an O vacancy with 2 N in place of 2 O beside it near the interface of amorphous HfO2 on amorphous In2O3, 2.0 Å into the amorphous HfO2 from interface 1 | TASK (remark: one site in one model; a metastable level in HSE06; the defect moves or rebonds away from this site; a nearby site is lower; a lower state of another sort isn't counted; includes a wider rearrangement of the stack; an unsure charge correction; the same calculation in HSE06 missed its lab check) | transition level above valence band of amorphous In2O3 (+6/+5) 1.77 eV